Computed values

Co6Ga5Ge (Cmmm), (010) surface, 6.0 Å film by hybrid DFT (HSE06) (remark: doubtful) → total magnetic moment per atom 0.82 μB/atom
GaCu4P10 (R3m), point defect Co_Cu (6-fold site), 1-in-8 replacement by DFT (r2SCAN) → density of states within about 0.4 eV of the Fermi energy 0.261 states/eV per atom, spin polarisation of the electronic states near the Fermi level 1.07 %, net magnetic moment of the simulation cell (spin only) 2.816 μ_B, maximum spin magnetic moment on a single atom 2.139 μ_B
potassium hexafluoroarsenate(V) (KAsF6) (R-3m), (11-20)-oriented surface, film thickness 3.7 Å by HISS → calculated E_g^dir 9.852 eV
ZnCu3Ca2Ge4 (P-4m2), neutral point defect V_Ca, 30-atom supercell by DFT (r2SCAN) → density of states within about 0.4 eV of the Fermi energy 0.345 states/eV per atom
CrVO4-type indium orthovanadate by r²SCANh → calculated largest energy gap near the Fermi level 4.592 eV, calculated HOMO-LUMO gap 4.592 eV
neptunium diantimonide (NpSb2) (Cmce), (110)-oriented surface, film thickness 8.6 Å by DFT (LDA) → total magnetic moment per atom 1.34 μB/atom
β-Mn-type Al2Mo3C, point defect Ni_Al, 1-in-8 replacement by DFT (PBEsol) → substitution energy -0.76 eV
Hf3TaSe8 (P-3m1), neutral Se vacancy (site 3 of 4), 36-atom cell, from the pure elements by rev-vdW-DF2 (remark: doubtful: it includes the strain energy of another functional's geometry) → formation enthalpy 3.79 eV